Computed values

Formula, Symmetry, System, Theory, Quadrupole coupling eQVzz/h of ⁷³Ge [MHz], Net spin on the atom (in its Voronoi cell) [electrons]
α-quartz GeO2, P3121, "F on O's site next to Y on Ge's site, charge +1, spin 1/2, about C1 symmetry, nucleus: Ge with 4 O at 1.73 to 1.74 Å, 4.41 Å from the atom with the most spin", DD-PBE0 on HSE06 geometries, 7.49, 0.000